First-principles data

Calculations on the Rh(C₂H₄)₂(acac)/H₂O thermal ALD process for Rh on Rh(211) (doses: 10 Pa for 2 s then 100 Pa for 10 s, with 5 s purges, acac: acetylacetonate) with a mean-field microkinetic model on RPBE//rev-vdW-DF2 (worse than guessing on published processes) (remark: this model missed its lab check; every site acts as a step edge in the model; the model has no sink for the precursor's carbon, so any that stays limits growth; saturation is unsure, as dense layers rebuild the surface; no growth of Rh, with solid C favoured; that may be false, as this functional puts deposition too far uphill) yield a net Rh growth per cycle at 100 °C of 0.0068 atoms/nm².
With a mean-field microkinetic model on rev-vdW-DF2 (worse than guessing on published processes), we obtain for thermal ALD of RhSi on Si-terminated MnP-type RhSi(011) (axes b < a < c) from [RhCl(CO)2]2, then SiCl4, then H2 (doses: 10 Pa for 2 s then 100 Pa for 10 s then 100 Pa for 10 s, with 5 s purges) (remark: this model missed its lab check; growth from the precursor alone may be false; the model has no sink for the precursor's carbon, so any that stays limits growth; saturation is unsure, as dense layers rebuild the surface; no growth of RhSi, with solid C favoured; that may be false, as this functional puts deposition too far uphill; not yet steady) a net Rh growth per cycle at 100 °C of 0.12 atoms/nm² and a net Si growth per cycle at 100 °C of 0.00 atoms/nm².